Simulation summary

DFT-PBEsol run on rock-salt MgO, stress-free, space group Fm-3m, pseudocubic axes a ≤ b ≤ c, single domain at 0 K and fixed strain (remark: this method missed its lab check; r2SCAN+rVV10 misses the rise in permittivity seen in real (Be,Mg)O films) finished: static permittivity along a = 10.1, static permittivity along b = 10.1, static permittivity along c = 10.1
r2SCAN+rVV10 with its own Born charges and ε∞ run on Sn-doped rutile TiO2 (1 Sn replacing Ti in 8 formula units), single-domain (001) film, 0% epitaxial strain, C2/m phase, parent rutile axes a ≤ b, T = 0 K, fixed strain (remark: this method missed its lab check; undoped rutile TiO2 comes out much too soft) finished: static permittivity along a = 257, static permittivity along b = 257, static permittivity along c = 202
DFT (LDA) run on LaGaO3 crystallized in a perovskite lattice, space group Pnma, unstressed, pseudo-cubic axes ordered a ≤ b ≤ c, fixed-strain monodomain response at 0 K finished: static permittivity along a = 24.5, static permittivity along b = 26.6, static permittivity along c = 26.6
DFT (LDA) run on CdTiO3 crystallized in a perovskite lattice, stress-free, space group Pna21, pseudocubic axes a ≤ b ≤ c, single domain at 0 K and fixed strain (remark: the same calculation in r2SCAN+rVV10 missed its lab check; the cell is polar, so this may be a frozen ferroelectric's response) finished: static permittivity along a = 176, static permittivity along b = 176, static permittivity along c = 134
r2SCAN+rVV10 with its own Born charges and ε∞ run on Sc/F co-substituted anatase TiO2 with 2 Sc on the Ti sublattice and 2 F on the O sublattice per 8 f.u., lowest-energy arrangement identified, zero stress, space group C2/m, ideal anatase setting with a ≤ b, monodomain, clamped (constant-strain) response at 0 K (remark: this method missed its lab check) finished: static permittivity along a = 37.3, static permittivity along b = 39.6, static permittivity along c = 16.9
r2SCAN+rVV10 with PBEsol's Born charges and ε∞ run on GdScO3 crystallized in a perovskite lattice, space group Pnma, unstressed, pseudo-cubic axes ordered a ≤ b ≤ c, fixed-strain monodomain response at 0 K finished: static permittivity along a = 27.0, static permittivity along b = 23.2, static permittivity along c = 23.2
DFT (LDA) run on perovskite LaErO3, stress-free, space group Pnma, pseudocubic axes a ≤ b ≤ c, single domain at 0 K and fixed strain finished: static permittivity along a = 29.0, static permittivity along b = 29.0, static permittivity along c = 46.7
DFT (LDA) run on BaTiO3 crystallized in a perovskite lattice, fully relaxed, space group R3m, pseudocubic a ≤ b ≤ c, single-domain response at constant strain, 0 K (remark: the same calculation in r2SCAN+rVV10 missed its lab check; the cell is polar, so this may be a frozen ferroelectric's response) finished: static permittivity along a = 88.7, static permittivity along b = 88.7, static permittivity along c = 91.2
r2SCAN+rVV10 with PBEsol's Born charges and ε∞ run on rock-salt BaO, stress-free, space group Fm-3m, pseudocubic axes a ≤ b ≤ c, single domain at 0 K and fixed strain (remark: the soft mode is very sensitive to the pseudopotentials) finished: static permittivity along a = 53.1, static permittivity along b = 53.1, static permittivity along c = 53.1
DFT (LDA) run on NaTaO3 crystallized in a perovskite lattice, space group Pnma, unstressed, pseudo-cubic axes ordered a ≤ b ≤ c, fixed-strain monodomain response at 0 K (remark: the same calculation in r2SCAN+rVV10 missed its lab check; the soft mode is very sensitive to the pseudopotentials) finished: static permittivity along a = 110, static permittivity along b = 110, static permittivity along c = 116
r2SCAN+rVV10 with PBEsol's Born charges and ε∞ run on perovskite AgNbO3, stress-free, space group P21/c, pseudocubic axes a ≤ b ≤ c, single domain at 0 K and fixed strain (remark: this method missed its lab check) finished: static permittivity along a = 81.9, static permittivity along b = 81.9, static permittivity along c = 38.5
DFT-PBEsol run on RP-phase Ba2TiO4, stress-free, space group Cmcm, the ideal Ruddlesden-Popper cell's axes a ≤ b, single domain at 0 K and fixed strain (remark: the same calculation in r2SCAN+rVV10 missed its lab check; functionals disagree over twofold along one direction; functionals give different space groups) finished: static permittivity along a = 138, static permittivity along b = 138, static permittivity along c = 21.0